DFT results

Within r²SCAN+rVV10, the band of the rock of NH2 bonded to Ga (mixed with the wag of NH2 bonded to Ga; 6 modes per cell) on (NH₂ + H)/GaN(101̄0) at full coverage (one NH₂ atop each surface Ga, one H atop each surface N) (A_cell = 1.0 nm²) (remark: not checked against measurements) is found to have an IR band intensity per simulation cell (electric field along the surface normal) of 2.3 km/mol.
Within GGA-PBEsol, the band of the antisymmetric C-H stretch of CH3 bonded to O (the lower in wavenumber of 2 such; one mode per cell) at the reacting site after the step O-H* + O-Hf(OMe)3* → (O)2Hf(OMe)2* + MeOH (earlier: Hf(OMe)4 monomer binds at O-H and loses OMe as MeOH) on amorphous SiO₂ slab bearing 4.1 OH per square nanometer of surface (A_cell = 1.5 nm²) (remark: not checked against measurements; one small patch, and a learned potential made the glass; the product may have lower forms) is found to have an IR band intensity per simulation cell (electric field along the surface normal) of 24 km/mol.
Within rev-vdW-DF2, the band of the symmetric Ru-F stretch of F bonded to two Ru (one mode per cell) at the reacting site after the step WF6 → WF5* + F* on ruthenium(0001) carrying a quarter monolayer of oxygen in hcp hollows, (2×2) (A_cell = 1.0 nm²) (remark: not checked against measurements; the product may have lower forms) is found to have an IR band intensity per simulation cell (electric field along the surface normal) of 3.5 km/mol.
Within rev-vdW-DF2, the band of the bend of OH bonded to two Al (the 2nd highest in wavenumber of 3 such; 3 modes per cell) at the reacting site after the step Ru(chd)(CO)3 → Ru(chd)(CO)2* + CO (chd = 1,3-cyclohexadiene) on hydroxylated alpha-Al₂O₃ (0001) carrying 15.3 × 10¹⁴ bridging OH/cm² (A_cell = 1.4 nm²) (remark: not checked against measurements; the product may have lower forms; less sure, as it couples to atoms that were held) is found to have an IR band intensity per simulation cell (electric field along the surface normal) of 34 km/mol.
The band of the rock of CH3 bonded to Si (mixed with the wag of NH2 bonded to Si; the 4th highest in wavenumber of 4 such; one mode per cell) at the reacting site after the step N-H* + SiMe3(NMe2) → N-SiMe3* + HNMe2 on amorphous Si3N4 with 4.3 NH2 and 4.3 NH per nm² (1.2 nm² cell) was studied in rev-vdW-DF2 (remark: not checked against measurements; one small patch, and a learned potential made the glass; the product may have lower forms), where its IR band intensity per simulation cell (electric field along the surface normal) equals 1.4 km/mol.
Within rev-vdW-DF2, the band of the skeletal bend at CH bonded to two C and Hf (mixed with the antisymmetric Hf-C stretch of CH bonded to two C and Hf; skeletal bend at C bonded to three C and Hf; the 3rd highest in wavenumber of 3 such; one mode per cell) at the reacting site after the step Si-H* + Hf(MeCp)2Me(OMe) → Si-Hf(MeCp)2(OMe)* + CH4 on Si(100)-(2×1):H with one H bonded to each Si of every dimer (A_cell = 1.2 nm²) (remark: not checked against measurements; the product may have lower forms) is found to have an IR band intensity per simulation cell (electric field along the surface normal) of 0.1 km/mol.
The band of the O-H stretch of OH bonded to Ga and In (one mode per cell) at the reacting site after the step O-HfCl3* + H2O → O-HfCl2(OH)* + HCl (earlier: HfCl4 binds at O-H and loses Cl as HCl) on amorphous InGaZnO₄ slab bearing 6.9 OH per square nanometer of surface (A_cell = 1.2 nm²) was studied in rev-vdW-DF2 (remark: not checked against measurements; one small patch, and a learned potential made the glass; other bonds also changed, which the equation doesn't show; the product may have lower forms), where its IR band intensity per simulation cell (electric field along the surface normal) equals 17 km/mol.
Within r²SCAN+rVV10, the band of the antisymmetric C-H stretch of CH3 bonded to Al and Mo (one mode per cell) at the reacting site after the step AlHMe2 → AlMe2* + H* on bare Mo(110) (1.1 nm² cell) (remark: not checked against measurements; the product may have lower forms) is found to have an IR band intensity per simulation cell (electric field along the surface normal) of 0.0 km/mol.
The band of the Ge-Si stretch of Si bonded to three C and Ge (mixed with the skeletal bend at Si bonded to three C and Ge; one mode per cell) at the reacting site after the step Ge-H* + SiMe3(NMe2) → Ge-SiMe3* + HNMe2 on Ge(111), with one H on each top Ge atom (1.2 nm² cell) was studied in r²SCAN+rVV10 (remark: not checked against measurements; the product may have lower forms), where its IR band intensity per simulation cell (electric field along the surface normal) equals 3.6 km/mol.
The band of the scissor of NH2 bonded to two Hf (3 modes per cell) at the reacting site before the step N-H* + HfCl4 → N-HfCl3* + HCl on aminated monoclinic HfO2(001), with 3.8 bridging NH2 and 3.8 bridging OH per nm² (1.1 nm² cell) was studied in GGA-PBEsol (remark: not checked against measurements; rough, from few k-points), where its absolute IR intensity A per cell (E ∥ surface, both directions summed) equals 4.8 km/mol.
Within r²SCAN+rVV10, the band of the rock of CH3 bonded to N (the highest in wavenumber of 3 such; one mode per cell) at the reacting site after the step SiMe3(NMe2) → SiMe3* + NMe2* on Cu(111) (clean) (A_cell = 0.9 nm²) (remark: not checked against measurements; the product may have lower forms) is found to have an IR band intensity per simulation cell (electric field along the surface normal) of 1.7 km/mol.
Within GGA-PBEsol, the band of the umbrella of CH3 bonded to Pt (2 modes per cell) at the reacting site after the step Pt(MeCp)Me3 → Pt(MeCp)Me2* + Me* on Ir(111) (clean) (A_cell = 1.0 nm²) (remark: not checked against measurements; other bonds also changed, which the equation doesn't show; the product may have lower forms) is found to have an IR band intensity per simulation cell (electric field along the surface normal) of 4.3 km/mol.
The band of the Si-H stretch of SiH bonded to three C (4 modes per cell) at the reacting site after the step Si-H* + Hf(NMe2)4 → Si-Hf(NMe2)3* + HNMe2 on 4H-SiC(0001), with one H on each top Si atom (1.0 nm² cell) was studied in GGA-PBEsol (remark: not checked against measurements; the product may have lower forms), where its IR band intensity per simulation cell (electric field along the surface normal) equals 66 km/mol.
The band of the skeletal bend at CH bonded to two C (mixed with the bend of CH bonded to two C; the higher in wavenumber of 2 such; one mode per cell) at the reacting site after the step RuCp2 → Ru(C5H5)* + C5H5* on Al(111) (clean) (A_cell = 1.1 nm²) was studied in r²SCAN+rVV10 (remark: not checked against measurements; the product may have lower forms), where its IR band intensity per simulation cell (electric field along the surface normal) equals 1.5 km/mol.
The band of the torsion of SH bonded to Zn (mixed with the torsion of SH2 bonded to Zn; one mode per cell) at the reacting site before the step S-H* + MoO2Cl2 → S-MoO2Cl* + HCl on zinc-blende ZnS(110), with one H2S for each top Zn, a third of them split into SH and H (1.2 nm² cell) was studied in rev-vdW-DF2 (remark: not checked against measurements; less sure, as it couples to atoms that were held), where its IR band intensity per simulation cell (electric field along the surface normal) equals 0.1 km/mol.
The band of the C-C stretch of CH bonded to two C and Ru (the lower in wavenumber of 2 such; one mode per cell) at the reacting site after the step RuCp2 → Ru(C5H5)* + C5H5* on Ta(110) (clean) (A_cell = 1.2 nm²) was studied in r²SCAN+rVV10 (remark: not checked against measurements; the product may have lower forms), where its IR band intensity per simulation cell (electric field along the surface normal) equals 0.7 km/mol.